{"compound": "epsilon-dititanium nitride", "system": "(001) surface plane, 4.5 Å thick film", "method": "r²SCAN", "electronic density of states near the Fermi level (within about 0.2 eV) [states/eV per atom]": 0.962}
{"compound": "Mg₆Bi₂N", "space_group": "Fm3̄m", "system": "(111) surface plane, 15.6 Å thick film", "method": "r²SCAN", "electronic density of states near the Fermi level (within about 0.2 eV) [states/eV per atom]": 0.207}
{"compound": "Ca₂YZn₃", "system": "(110) film, thickness ≈ 8 Å, Ba substituted for the outermost Ca", "method": "rev-vdW-DF2", "remark": "doubtful", "electronic density of states near the Fermi level (within about 0.2 eV) [states/eV per atom]": 0.824}
{"compound": "Au2Cu2Sn3Bi", "space_group": "P3m1", "system": "(11-20) surface, 10.7 Å film", "method": "HSE", "electronic density of states near the Fermi level (within about 0.2 eV) [states/eV per atom]": 0.353}
{"compound": "CaAuGa", "system": "(100) film, ≈8-Å-thick layer with the outermost Ca substituted by Sr, indices in the ordered crystal's lattice basis", "method": "rev-vdW-DF2", "electronic density of states near the Fermi level (within about 0.2 eV) [states/eV per atom]": 0.619}
{"compound": "Pd₅Se₂", "space_group": "C2/c", "system": "(001) surface plane, 8.2 Å thick film", "method": "optB88-vdW", "electronic density of states near the Fermi level (within about 0.2 eV) [states/eV per atom]": 0.653}
{"compound": "Ti₈C₂N", "space_group": "C2/m", "system": "(001) surface plane, 13.4 Å thick film", "method": "AM05", "electronic density of states near the Fermi level (within about 0.2 eV) [states/eV per atom]": 0.993}
{"compound": "Ti₃Ga", "space_group": "Pm3̄m", "system": "(111) surface plane, 13.7 Å thick film", "method": "GGA-PBEsol", "electronic density of states near the Fermi level (within about 0.2 eV) [states/eV per atom]": 1.333}
{"compound": "Sn3Ge5C2", "space_group": "Imm2", "system": "(010) surface, 7.7 Å film", "method": "rev-vdW-DF2", "electronic density of states near the Fermi level (within about 0.2 eV) [states/eV per atom]": 0.410}
{"compound": "ScZr₄In₅", "space_group": "P4/mmm", "method": "HSE03", "electronic density of states near the Fermi level (within about 0.2 eV) [states/eV per atom]": 0.612}
{"compound": "Mg₂HfGa₅", "space_group": "I4/mmm", "system": "(100) surface plane, 6.0 Å thick film", "method": "HSE", "electronic density of states near the Fermi level (within about 0.2 eV) [states/eV per atom]": 0.452}
{"compound": "hexagonal Laves phase Be₂Re", "system": "(101̄0) surface plane, 7.5 Å thick film", "method": "HISS", "electronic density of states near the Fermi level (within about 0.2 eV) [states/eV per atom]": 0.343}
{"compound": "SrCa₄Ag₂", "space_group": "P2₁/m", "system": "(100) surface plane, 7.7 Å thick film", "method": "r²SCAN", "electronic density of states near the Fermi level (within about 0.2 eV) [states/eV per atom]": 0.749}
{"compound": "Hf₃Zr₂C₂N₃", "space_group": "I4mm", "system": "(110) surface plane, 4.6 Å thick film", "method": "HSE", "electronic density of states near the Fermi level (within about 0.2 eV) [states/eV per atom]": 0.337}
{"compound": "SrPd4Bi2", "system": "(001) film, about 11 Å thick (on the ordered crystal's own axes)", "method": "HSE03", "electronic density of states near the Fermi level (within about 0.2 eV) [states/eV per atom]": 0.494}
{"compound": "Pd₄NiAl₅", "space_group": "P4/mmm", "system": "(110) surface plane, 6.3 Å thick film", "method": "GGA-PBEsol", "electronic density of states near the Fermi level (within about 0.2 eV) [states/eV per atom]": 0.424}
{"compound": "La₃Pd₂Ag", "space_group": "R3̄c", "system": "(112̄0) surface plane, 7.7 Å thick film", "method": "GGA-PBEsol", "remark": "doubtful: the cells may differ in a second way, such as a distortion that only some of them made, so their differences needn't come from the stated change", "electronic density of states near the Fermi level (within about 0.2 eV) [states/eV per atom]": 1.076}
{"compound": "Pd₇InGe₂", "space_group": "I4/mmm", "system": "(100) surface plane, 6.0 Å thick film", "method": "r²SCAN", "remark": "doubtful", "electronic density of states near the Fermi level (within about 0.2 eV) [states/eV per atom]": 0.346}
{"compound": "Ti₃IrRh₂", "space_group": "P4/mmm", "method": "MS-PBEl", "electronic density of states near the Fermi level (within about 0.2 eV) [states/eV per atom]": 0.998}
{"compound": "SrPtAl₂", "space_group": "R3̄m", "system": "(112̄0) surface plane, 8.6 Å thick film", "method": "MGGAC", "remark": "doubtful", "electronic density of states near the Fermi level (within about 0.2 eV) [states/eV per atom]": 0.595}
{"compound": "RhPd", "system": "(11-20) film, thickness ≈ 10 Å, Li substituted for the outermost Pd", "method": "r²SCAN", "electronic density of states near the Fermi level (within about 0.2 eV) [states/eV per atom]": 1.476}
{"compound": "Ca6ZnGa", "space_group": "I4/mmm", "system": "(100) surface, 5.2 Å film", "method": "HSE", "electronic density of states near the Fermi level (within about 0.2 eV) [states/eV per atom]": 0.576}
{"compound": "Nb₅Cr", "space_group": "Cmmm", "method": "HSE", "electronic density of states near the Fermi level (within about 0.2 eV) [states/eV per atom]": 1.022}
{"compound": "FePt₄Pd₄", "space_group": "I4/mmm", "method": "GGA-PBEsol", "electronic density of states near the Fermi level (within about 0.2 eV) [states/eV per atom]": 1.059, "spin polarization P close to the Fermi level [%]": -7.22, "maximum atom-resolved spin moment [μ_B]": 3.284}